Q: What does r²SCAN+rVV10 give for a surface Ge atom (bonded to 3 Ge, and to N of the adsorbate; 0.7 Å below the adsorbate-free surface's top heavy atom; one of 2 alike) beside the adsorbed product of the step N2H4 → NHNH2* + H* (N2H4 dissociates at a bond to H) on unpassivated germanium (100) in the p(2×2) tilted-dimer structure (at a coverage of 0.78/nm²) (remark: the product may have lower forms)?
A: The min. Ge-Ge bond distance is 2.44 Å, the maximum bond distance r_max(Ge–Ge) is 2.46 Å and the Ge(surface)-N(adsorbate) bond distance is 1.94 Å.

Q: What does r²SCAN+rVV10 give for a Co monomer at a close-packed step on Ir(100) (remark: this method missed its lab check on metal adatoms)?
A: The adsorption energy of the adatom attached to the step from the lower terrace, free-atom reference (negative = bound) is -5.344 eV.